First-principles data

formula	symmetry	case	functional	remark	highest spin magnetic moment among all atomic sites [Bohr magnetons]
Cu2CoSiO5	C2/m	-	vdW-DF2	-	2.561
Ag2SnTiS4	Pmn2_1	Li substituting for Sn (LiSn), 1/4 substitution	DD-r2SCANH	-	0.108
In2MnZr2S6	C2/m	-	r2SCAN+rVV10	not the ground state	4.434
LiNbO3-type ZnSnO3	R3c	Mo substituting for Sn, 1 in 8	r2SCAN	doubtful: two programs disagree under PBEsol	1.656
VSnPt2Se8	C2/m	2D sheet, 2 layers thick	LDA	-	0.968
KFeMo2O8	P-3	-	r2SCAN+rVV10	-	4.068
Bi12O6GeS11	Cmm2	-	r2SCAN	-	0.674
CsMnCrF6	P312	-	r2SCAN	-	4.611